Calculations on HfSi (space group Cmmm, no. 65) (started as Amm2) with LDA (remark: doubtful: it includes the strain energy of another functional's geometry) yield an energy relative to the Cmmm structure of 0.18 meV/atom.
Calculations on CoFe (space group R-3m, no. 166) with PW91 (remark: doubtful: it includes the strain energy of another functional's geometry) yield an energy relative to the Cmmm structure of 71.76 meV/atom.
With GGA-PBE, we obtain for GaAl (space group R-3m, no. 166) (remark: doubtful: it includes the strain energy of another functional's geometry) an energy relative to the Cmmm structure of 7.11 meV/atom.
Calculations on Ta2Se5 (space group I4/mmm, no. 139) with PET-MAD-S 1.6 (machine-learned potential) yield an energy relative to the Cmmm structure of 209.7 meV/atom.